SnSc₂O₂ (100) (space group I4/mmm, tetragonal), t_film = 5.3 Å
functional: DFT-LDA
average DOS within approximately ±0.2 eV of the Fermi level: 0.400 states/eV per atom

Ni₂RuW (space group I4/mmm, tetragonal)
functional: MACE-MPA-0 (machine-learned potential)
lowest optical-branch frequency at the BZ center (negative for an imaginary mode): 113.4 cm-1

TiS₂I₂ (space group P1̄, triclinic), sheet, number of layers: 1
functional: HISS
electron affinity (EA): 4.55 eV

BiSc₂SbTe₆ (space group Cm, monoclinic)
functional: rev-vdW-DF2
volume: 32.0 Å^3/atom